NaCl-type MgO with 1 Be substituted for Mg per 16 formula units ((111) film clamped to the lattice of VN, space group Cm, pseudocubic axes a ≤ b ≤ c) was studied in PBEsol on r2SCAN+rVV10 geometries (remark: not checked against measurements), where its average BEC of Mg along a equals 1.95 e, its mean Mg BEC along b equals 1.95 e, its average dynamical effective charge of magnesium in the c direction equals 1.95 e, its average BEC of Be along a equals 2.06 e, its mean Be BEC along b equals 2.06 e and its average dynamical effective charge of beryllium in the c direction equals 2.05 e.

Mg-doped rutile TiO2 with 1 Mg replacing Ti and 1 O vacancy per 8 formula units (most stable configuration found, (101)-oriented film pseudomorphic on SnO2, P1 symmetry, axes of the ideal rutile cell) was studied in PBEsol on r2SCAN+rVV10 geometries (remark: not checked against measurements; for one orientation of the dopants), where its average BEC of Mg along a equals 2.34 e, its mean Mg BEC along b equals 2.28 e, its average dynamical effective charge of magnesium in the c direction equals 2.41 e, its average BEC of Ti along a equals 5.13 e, its mean Ti BEC along b equals 5.09 e and its average dynamical effective charge of titanium in the c direction equals 6.28 e.